{"compound": "Mo2HfTi2", "space_group": "R-3m", "method": "MACE-MPA-0 (machine-learned potential)", "elastic constant C44 [GPa]": 60.46, "Poisson's ratio (Hill average)": 0.340, "longitudinal speed of sound in a polycrystal [km/s]": 4.962, "transverse speed of sound in a polycrystal [km/s]": 2.442, "elastic Debye temperature [K]": 316.1}
{"compound": "HfMg4SiO8", "space_group": "F-43m", "method": "PET-OMat-S (machine-learned potential)", "bulk modulus [GPa]": 149}
{"compound": "Zn2MgSe3", "space_group": "P63mc", "method": "r²SCAN", "energy of formation [eV per atom]": -1.04}
{"compound": "Nb2LaBaO6", "space_group": "P4/mmm", "method": "HSE06", "computed band gap [eV]": 0.00}
{"compound": "CdCa4Ba", "space_group": "P4/mmm", "method": "r²SCAN", "density of states within about 0.4 eV of the Fermi level [states/eV per atom]": 1.064, "highest zone-centre vibration of the computed cell [cm⁻¹]": 169.2}
{"compound": "Ge5Si7", "space_group": "P3m1", "method": "r²SCAN", "energy of formation [eV per atom]": 0.02}
{"compound": "zinc-blende GaAs", "space_group": "F-43m", "system": "+3.6% uniaxial strain along [111]", "method": "SG4", "computed band gap [eV]": 0.19, "lab value": "unstrained GaAs (F-43m): band gap 1.43 eV (bulk)"}
{"compound": "BiAgMgSr", "space_group": "F-43m", "method": "r²SCAN", "remark": "without LO-TO splitting", "top optical phonon [cm⁻¹]": 137}
{"compound": "ZnSc2GeN4", "space_group": "I-4", "system": "ε_biax = +2.4% in the (110) plane", "method": "r²SCAN", "lowest optical phonon at the zone centre (negative if imaginary) [cm⁻¹]": 169.4, "mean electronic relative permittivity": 6.125, "long-wavelength refractive index (mean over directions)": 2.475}
{"compound": "In3Al2P2As3", "space_group": "R3m", "system": "+0.5% biaxial strain in the (0001) plane", "method": "PBEsol", "remark": "without LO-TO splitting", "top optical phonon [cm⁻¹]": 425}
{"compound": "InNi2Au3", "space_group": "P-6m2", "method": "PET-OMat-S (machine-learned potential)", "lowest optical phonon at the zone centre (negative if imaginary) [cm⁻¹]": 36.10}
{"compound": "W3Ta2Zr", "space_group": "P4/mmm", "method": "PBEsol", "lowest optical phonon at the zone centre (negative if imaginary) [cm⁻¹]": 64.27, "resistivity from phonons at 300 K (in the basal plane) [μΩ cm]": 10.38, "resistivity from phonons at 300 K (along c) [μΩ cm]": 21.23, "electron-phonon coupling constant λ": 0.597, "electrons' mean free path at 300 K [nm]": 5.865}
{"compound": "Au2Pd3Zr", "space_group": "Cmmm", "system": "ε_biax = +2% in the (001) plane", "method": "EAM (force field)", "remark": "without LO-TO splitting", "top optical phonon [cm⁻¹]": 200}
{"compound": "Tl2MoNaF6", "space_group": "Fm-3m", "system": "ε_biax = +2% in the (111) plane", "method": "r2SCAN+rVV10", "net moment [μB per atom]": 0.30}
{"compound": "MnNaCl3", "space_group": "R-3", "method": "revM11", "net moment [μB per atom]": 1.00}
{"compound": "Ga2Co2Ge", "space_group": "P-3m1", "method": "r²SCAN", "resistivity from phonons at 300 K (in the basal plane) [μΩ cm]": 11.53, "resistivity from phonons at 300 K (along c) [μΩ cm]": 17.47, "electron-phonon coupling constant λ": 0.236, "electrons' mean free path at 300 K [nm]": 8.525}
{"compound": "PtSrSO6", "space_group": "P312", "method": "r²SCAN", "static permittivity": 9.6}
{"compound": "ordered Hf0.5Zr0.5Ga", "space_group": "Amm2", "method": "PBEsol", "lowest optical phonon at the zone centre (negative if imaginary) [cm⁻¹]": 99.77, "electron-phonon coupling constant λ": 0.298, "electrons' mean free path at 300 K [nm]": 6.383}
{"compound": "GaZn2Sc3", "space_group": "P-3m1", "method": "r²SCAN", "density of states within about 0.2 eV of the Fermi level [states/eV per atom]": 0.678}
{"compound": "Ga4Au2YCa", "space_group": "Amm2", "method": "PBEsol", "elastic Debye temperature [K]": 306.9}
{"compound": "ordered Ba0.5Sr0.5LaZn2Si2", "space_group": "C2/m", "method": "PBEsol", "volume [Å³ per atom]": 23.1}
{"compound": "RhSn2", "space_group": "Fm-3m", "system": "-2% biaxial strain in the (001) plane", "method": "N12", "density of states within about 0.2 eV of the Fermi level [states/eV per atom]": 0.372, "mean Fermi velocity [10⁵ m/s]": 8.386, "energy relative to the unstrained cell [meV/atom]": 7.986, "mean in-plane stress, positive in tension [GPa]": -3.114}
{"compound": "WP2", "space_group": "C2/m", "method": "r2SCAN+SOC", "energy of formation [eV per atom]": -0.36}
{"compound": "AlCd2PO2", "space_group": "Cmc21", "method": "PBEsol", "remark": "doubtful", "static permittivity": 13.1}